Simulation summary

According to r²SCAN, a (01-11) slab of trigonal Ir2Cu (space group P-3m1) has an electron work function of 5.31 eV.
According to r²SCAN, a (221) slab of tetragonal Sc2MgGe2 (space group P4/mbm) has an electron work function of 3.95 eV.
At the r²SCAN level, the (130) surface of BaPdCd2 (space group Cmcm) shows an electron work function of 3.03 eV.
At the r²SCAN level, the (001) surface of NaMg4Ag5 (space group P4/mmm) shows an electron work function of 2.11 eV.
At the r²SCAN level, a (105) slab of tetragonal Hf2Au (space group I4/mmm) shows an electron work function of 3.98 eV.
At the r²SCAN level, a (211) slab of Cr3Si-type trimolybdenum silicide shows an electron work function of 4.24 eV.
According to r²SCAN, the (010) surface of Nb3Pd (space group Cmmm) has an electron work function of 4.35 eV.
According to r²SCAN, a (001) slab of tetragonal MnGaSn (space group I4/mmm) has an electron work function of 4.66 eV.
At the GGA-PBEsol level, a (111) slab of tetragonal Ni3RhGa4 (space group P4/mmm) (non-spin-polarized) shows an electron work function of 4.77 eV.
At the r²SCAN level, a (10-12) slab of hexagonal ErZnAl (space group P63/mmc) shows an electron work function of 3.61 eV.
At the r²SCAN level, a (110) slab of cubic YCu4In (space group F-43m) shows an electron work function of 4.15 eV.
At the r²SCAN level, a (201) slab of orthorhombic PdCu5Ga2 (space group Pbam) shows an electron work function of 4.80 eV.
According to r2SCAN+rVV10, a (112) slab of tetragonal NdZnBi2 (space group P4/nmm) has an electron work function of 4.12 eV.
At the r²SCAN level, the (112) surface of NbIrGe (space group Pnma) shows an electron work function of 4.69 eV.
According to r²SCAN, a (110) slab of tetragonal Ca2HoZn3 (space group P4/mmm) has an electron work function of 3.26 eV.
According to r²SCAN, a (101) slab of tetragonal K2Ga3 (space group I4/mmm) has an electron work function of 1.85 eV.
According to r²SCAN, the (101) surface of Y2GeP (space group Cmcm) has an electron work function of 3.54 eV.
At the r²SCAN level, the (11-23) surface of Mo3Te4 (space group R-3) shows an electron work function of 5.15 eV.
At the r2SCAN+rVV10 level, the (301) surface of HfPt8 (space group I4/mmm) shows an electron work function of 5.37 eV.
At the r2SCAN+rVV10 level, a (015) slab of orthorhombic Mg6GaGe2 (space group Immm) shows an electron work function of 3.80 eV.
At the r2SCAN+rVV10 level, a (110) slab of tetragonal Sc4IrIn3 (space group P4/mmm) shows an electron work function of 3.93 eV.
At the r²SCAN level, a (100) slab of cubic Y12Pd6Al (space group Im-3) shows an electron work function of 3.27 eV.
At the r²SCAN level, a (221) slab of cubic ZrFe3 (space group Pm-3m) shows an electron work function of 3.93 eV.
According to r²SCAN, a (110) slab of cubic HfOs (space group Pm-3m) has an electron work function of 4.55 eV.